First-principles data

| Compound | Space group | System | Theory | Remark | Spin population summed over all Li atoms [electrons] | Spin population summed over all Mg atoms [electrons] | Spin population summed over all O atoms [electrons] | Spin population summed over all Si atoms [electrons] |
|---|---|---|---|---|---|---|---|---|
| alpha-quartz SiO2 | No. 154 | Mg_Si–Li_i pair, Q = +1, S = 1, ~C2 | r²SCAN on HSE06 geometries | the ground state is unsure | 0.00 | -0.01 | 2.04 | -0.04 |